compound; symmetry; system; theory; mean outward shift of the defect site's first shell of neighbours [Å]; largest shift of a host atom [Å]
HfTaC2; P4/mmm; neutral C vacancy (next to 4 Hf and 2 Ta), simulation box of 32 atoms; GGA-PBEsol; 0.076; 0.135
ordered Sc0.75In0.25N; Pm-3m; neutral N vacancy (next to 6 Sc), simulation box of 32 atoms; r²SCAN; 0.081; 0.081
In3As2Sb; Pm; neutral As vacancy (site 4 of 4), simulation box of 24 atoms; GGA-PBE; -0.169; 0.710
NbRu2Ir; P4/mmm; neutral Ru vacancy, simulation box of 32 atoms; GGA-PBEsol; -0.004; 0.028
Mo3TaS6Se2; P3m1; neutral Mo vacancy (site 3 of 3), simulation box of 36 atoms; PBE+D3(BJ); 0.105; 0.260
GaAlAs2; Cm; neutral As-on-Al antisite (site 1 of 2), under -0.8% of biaxial strain in the (100) plane ({0001} on the underlying hexagonal axes), 32-atom cell; GGA-PBEsol; 0.110; 0.132
ordered Hf0.5ZrTi0.5N; Amm2; neutral Ti vacancy, simulation box of 24 atoms; GGA-PBE; 0.080; 0.165
Zr10Al6O; P-31m; neutral Al on the Zr site (site 3 of 3), simulation box of 34 atoms; GGA-PBE; -0.050; 0.075